First-principles data

crystal	space group	case	method	remark	result	measured
GaAlSbP	Pm	-	SevenNet-0 (machine-learned potential)	-	volume per atom 24.8 Å3/atom	-
CoPt	R3m	-	PBEsol	-	net magnetic moment μ 1.01 μ_B/atom	CoPt (L1_0, P4/mmm): saturation moment per atom 0.95 μB (sample only partially ordered, neutron diffraction)
Mg2B	C2/m	P substituting for B, 1 in 18	LDA	-	average DOS within approximately ±0.4 eV of the Fermi level 0.273 states/eV per atom	-
FeAl3Si2	Pbcn	-	HSE06	doubtful: it includes the strain energy of another functional's geometry	enthalpy of formation -0.05 eV/atom	-
auricupride (AuCu3)	-	In_{Cu}, 16.7% In doping	PBEsol	-	average DOS within approximately ±0.4 eV of the Fermi level 0.296 states/eV per atom	-
CoCu	R3m	Ni_{Co} (site 1 of 4), 6.25% Ni doping	r²SCAN	-	cell parameter a 2.480 Å; cell length c 50.25 Å; mean distance between the dopant and its 12 nearest neighbours 2.484 Å; change in cell volume per atom -0.086 %	-
PdAu14In	Amm2	neutral Pd_{Au} (site 3 of 7), periodic cell with 32 atoms	PBEsol	-	average DOS within approximately ±0.4 eV of the Fermi level 0.300 states/eV per atom	-
Hf4AlC3	P63/mmc	-	r2SCAN-L	doubtful: it includes the strain energy of another functional's geometry	enthalpy of formation -0.96 eV/atom	-
Zr2AlSi2	P-1	Ga_{Al}, 1 out of 6	r²SCAN	-	cell parameter a 5.237 Å; cell length b 5.325 Å; cell length c 7.251 Å; mean distance between the dopant and its 4 nearest neighbours 2.564 Å; change in cell volume per atom -0.036 %	-
Ta2AlC MAX phase	-	neutral v_{Al}, periodic cell with 32 atoms	revTPSS	-	average DOS within approximately ±0.4 eV of the Fermi level 0.388 states/eV per atom	-
Mg3RhCu2In3	-	(10-10)-oriented film, approximately 13 Å thick, indexed in the ordered unit cell, with Cd on the outermost In sites	HSE06	-	calculated energy gap 0.00 eV	-
Sc4SeS3	Cmmm	Cl_{S} (site 1 of 2), 1 out of 12	PBEsol	-	average DOS within approximately ±0.4 eV of the Fermi level 0.503 states/eV per atom	-
SrBi2O4	C2/m	Cd_{Bi} (site 1 of 2), 1 out of 8	r2SCAN+rVV10	-	net spin magnetisation per cell 1 μB; maximum atom-resolved spin moment 0.580 μB	-
Pt2Ni12Si7	P-6	neutral v_{Si} (site 1 of 3), 42-atom cell, μi = μi(pure element)	HSE06	doubtful: it includes the strain energy of another functional's geometry	E_f 3.30 eV	-
Rh14CuAl	P4/mmm	neutral Al_{Rh} (site 4 of 5), periodic cell with 32 atoms	r²SCAN	-	average DOS within approximately ±0.4 eV of the Fermi level 1.165 states/eV per atom	-
CaRuNiSi2(100)	I-4m2	film thickness 5.9 Å	MACE-MPA-0 (machine-learned potential)	-	surface energy γ 1.49 J m-2	-
Nb5WMn4	P4/mmm	(110) surface, 4.3 Å film	PBEsol+DMFT	-	highest long-lived on-site d-electron moment in the paramagnetic (PM) phase 0.596 μB; instantaneous d-shell moment (maximum over sites) 2.115 μB; QP mass enhancement 1.364	-
Sc2PAs	P4/mmm	neutral Li_{i}, 32-atom cell, μi = μi(pure element)	r²SCAN	-	E_f 0.59 eV	-
Fr2AgAuCl6(100)	I4/mmm	film thickness 3.6 Å	PBEsol	-	calculated smallest direct gap 1.315 eV	-
vacancy-ordered double perovskite Cs2HfBr6	Fm-3m	(111) surface, 18.7 Å film	HSE06	-	ionisation energy 7.05 eV	-
YPdGa2	Cmcm	Sn_{Ga}, 1 out of 16	PET-OMAD-S (machine-learned potential)	-	substitution energy 0.14 eV	-
ZnPbTi4N2	P-6m2	In_{Ti} (site 2 of 2), 1 out of 16	LDA	-	average DOS within approximately ±0.4 eV of the Fermi level 0.574 states/eV per atom	-
GaAl5As3Sb3	Pm	neutral v_{As} (site 2 of 3), 24-atom cell, μi = μi(pure element)	r²SCAN	-	E_f 4.18 eV	-
CuBS2	I-42d	Te_{Cu}, 1 out of 8	MS1	doubtful	net spin magnetisation per cell 1 μB; maximum atom-resolved spin moment 0.319 μB	-
CaMg8Y3	P3m1	neutral C interstitial, 36-atom cell, from the pure elements	PET-OMat-S (machine-learned potential)	-	E_f 0.69 eV	-
Cd3ZnTe4	Pmc21	neutral Cu_{i}, 32-atom cell, μi = μi(pure element)	HSE06	doubtful: it includes the strain energy of another functional's geometry	E_f 2.06 eV	-
Hf4MoPd3	P4/mmm	neutral Mo_{Hf} (8-fold site), 32-atom cell, μi = μi(pure element)	PBEsol	-	E_f 1.73 eV	-
AuCuGa2O4	P-6m2	Ni_{Cu}, 1 out of 4	PBEsol+DMFT	-	highest long-lived on-site d-electron moment in the paramagnetic (PM) phase 1.004 μB; instantaneous d-shell moment (maximum over sites) 1.130 μB	-
IrGeSe	P21	-	PBEsol	without LO-TO splitting	highest phonon wavenumber at q = 0 (without LO–TO splitting) 308 cm-1	-
cubic perovskite strontium titanate	-	H_{O}, 1 out of 24	r²SCAN	-	cell parameter a 3.909 Å; mean distance between the dopant and its 2 nearest neighbours 2.019 Å; change in cell volume per atom 0.179 %	-
FeZrAs2	P4/nmm	neutral As-on-Fe antisite, 32-atom cell	PBEsol+DMFT	-	highest long-lived on-site d-electron moment in the paramagnetic (PM) phase 0.497 μB; instantaneous d-shell moment (maximum over sites) 1.800 μB	-
Ti3In2Se6(010)	C2/m	film thickness 5.3 Å	r²SCAN	-	electron affinity 4.61 eV	-